Computed values

Task: estimate the DFT-r2SCAN result for the yttrium scandium silver carbide Y2ScAgC [P4/mmm, No. 123].
Answer: zz component of the Y electric-field-gradient tensor in its principal axis system -21.0 ×10²¹ V/m², quadrupole asymmetry parameter for yttrium 0.10, zz component of the Sc electric-field-gradient tensor in its principal axis system -14.6 ×10²¹ V/m², quadrupole asymmetry parameter for scandium 0.00, absolute value of eQV_zz/h at the scandium nucleus 77.8 MHz and position of the highest-frequency peak in the scandium NQR spectrum 16.7 MHz

Q: What does DFT-r2SCAN give for the scandium tantalum boride ScTaB4 [P6/mmm, No. 191]?
A: The mean Sc Bader volume is 9.3 Å^3, the mean Ta Bader volume is 11.5 Å^3 and the mean B Bader volume is 9.0 Å^3.

Task: estimate the r2SCAN+rVV10 result for MoS2Se2W [P3m1, No. 156].
Answer: G 39.2 GPa, elastic modulus 95.1 GPa, Poisson's ratio σ 0.21, D_calc 7.19 g/cm³, modulus of hydrostatic compression 40.1 GPa and universal elastic anisotropy index 5.0

Q: What does DFT-r2SCAN give for intermetallic Ag2In2Bi [P4/mbm, No. 127]?
A: The G is 9.5 GPa, the elastic modulus is 27.2 GPa, the Poisson's ratio σ is 0.42, the D_calc is 9.28 g/cm³, the modulus of hydrostatic compression is 57.3 GPa and the universal elastic anisotropy index is 1.0.